DFT results

r2SCAN gives V on Si's site at the Si core of the Lomer edge dislocation in SiC (F-43m) (Burgers vector 1/2⟨110⟩, line along ⟨110⟩, glide plane (001), core structure: 5/7 ring, one defect per 12.3 Å of line) (remark: not checked against measurements; the crystal between the cell's cores is strongly sheared) a charge transition level ε(+1/0) at the dislocation core, relative to the bulk VBM of 0.68 eV, a charge transition level ε(0/-1) at the dislocation core, relative to the bulk VBM of 1.55 eV and a bulk defect level (+1/0) above Ev of 1.07 eV.